First-principles data

PET-OMat-S (machine-learned potential) predicts that RuCoNiPdSi₈ (R3m, no. 160) (remark: doubtful: the cell and its end members may not have kept one structure) has a mixing energy relative to RuCoNi₂Si₈ and RuCoPd₂Si₈ in the R-3m structure of 3.081 meV per atom.